Simulation summary

[r²SCAN] PaCl4, thin film exposing the (001) face, around 8 angstroms thick, outermost chlorine swapped out for iodine: highest spin magnetic moment among all atomic sites = 1.012 μB
[LDA] Ag2CrGaF8 in Cmmm: highest spin magnetic moment among all atomic sites = 2.968 μB